Calculated properties

Within r2SCAN+rVV10, MoOCl4 adsorbed on NH2/NH3-terminated AlN(0001), with NH2 on 3/4 and NH3 on 1/4 of the topmost Al atoms (1.00 nm² cell) (remark: an electron probably moves on adsorption; the adsorbed molecule is an ion; the polar slab has an unscreened field) is found to have a change in the cell's dipole moment on adsorption (positive if its positive end points outward) of -0.80 e Å, a ΔE_ZPE of adsorption of 0.01 eV and a ΔS_ads (harmonic, 250 °C, 1 bar) of -167 J/(mol K).
Within harmonic transition-state theory on r2SCAN+rVV10//rev-vdW-DF2, the dissociation step *CH3C(O)2CHC(CH3)O → *CH3C(CH)O + *CH3C(O)O on the (211) facet of Ir (remark: the same calculation in rev-vdW-DF2 missed its lab check on barriers) is found to have a log₁₀ of the forward rate constant k_f (s⁻¹) at 200 °C of 10.4, a log₁₀ of the forward rate constant k_f (s⁻¹) at 300 °C of 11.0, a log₁₀ of the forward rate constant k_f (s⁻¹) at 400 °C of 11.3 and a common logarithm of the rate constant of the back reaction in s⁻¹ per site, at 300 °C and unit coverages of -7.2.
Al on B's site in zinc-blende BP (space group F-43m) (neutral) was studied in PBEsol (partly with r2SCAN force constants) + T-matrix (remark: not checked against measurements), where its resonance frequency for phonon scattering equals 5.5 THz.
Within HSE06 hybrid DFT, a defect pair of a titanium substitutional on silicon and a carbon vacancy in 4H-SiC (4H polytype, charge +1, spin 1/2, on the hexagonal site of C and the quasi-cubic site of Si, about Cs symmetry, nucleus: Ti with 3 C at 2.00 to 2.13 Å, part of the defect and with the most spin) (remark: transition-metal guests' couplings missed their lab check; much of the isotropic part may be the PAW potential's error; the orbital term is left out, and may be large) is found to have a ⁴⁷Ti Fermi contact term a_iso of 6.47 MHz.
Ni(dmap) adsorbed on Ni/Si-terminated NiSi(010) (axes b < a < c) (dmap: 1-dimethylamino-2-propoxide) was studied in optB88-vdW//rev-vdW-DF2 (remark: the same calculation in rev-vdW-DF2 missed its lab check), where its formation energy E_f with respect to solid nickel and gaseous CH4, H2O, NH3 and H2 equals 1.55 eV.
A defect pair of an aluminum substitutional on hafnium and an oxygen vacancy in HfZrO4 (space group Pc) (polar orthorhombic phase, Hf and Zr in alternate (001) planes, charge +2, spin 1/2, on the O site with 2 Hf and 2 Zr at a mean 2.19 Å, about C1 symmetry, nucleus: Hf with 7 O at 2.05 to 2.29 Å, 3.75 Å from the atom with the most spin) was studied in HSE06 hybrid DFT (remark: the isotropic part lacks core polarization), where its isotropic hyperfine coupling constant of ¹⁷⁷Hf equals -5.87 MHz and its ¹⁷⁷Hf anisotropic hyperfine parameter b (A∥ = a + 2b) equals 0.26 MHz.
Within r2SCAN meta-GGA, oxygen interstitial defect in amorphous In-Ga-Zn oxide of metal composition In:Ga:Zn = 4:1:1 (charge 0, as a peroxide ion, with O bonded to Ga at 1.89 Å, In at 2.26 Å, and O bonded to Zn at 1.98 Å, In at 2.21 Å, Ga at 2.21 Å) (remark: a learned potential made the glass) is found to have a d(O–O) of 1.500 Å, an ω_max of the defect (harmonic, host fixed) of 866 1/cm and an average net Bader charge on that O of -0.72 e.
Within HSE06+rVV10 on r2SCAN+rVV10 geometries, single Mg atom on freestanding 1T-PtSe2 monolayer with two Se vacancies at nearest sites on opposite faces (remark: not checked against measurements; leaving the opening costs more) is found to have an out-of-plane migration barrier through the layer from the landing site of 1.07 eV.